Calculated properties

formula; case; functional; remark; result
corundum (alumina); pair made of Ge on the Al site and Y on the Al site, charge state 0, total spin 1/2, approximate point group C3; PBEsol on HSE06 geometries; this charge is never the stable one; "spin population summed over all Al atoms 0.03 electrons; spin population summed over all Ge atoms 0.36 electrons; spin population summed over all O atoms 0.61 electrons; spin population summed over all Y atoms 0.00 electrons"
w-aluminum nitride; pair made of Zr on the Al site and interstitial H, charge state +1, total spin 1/2, point group approx. Cs; DFT-HSE06; this charge is never the stable one; "spin population summed over all Al atoms 0.06 electrons; spin population summed over all H atoms 0.50 electrons; spin population summed over all N atoms 0.42 electrons; spin population summed over all Zr atoms 0.02 electrons"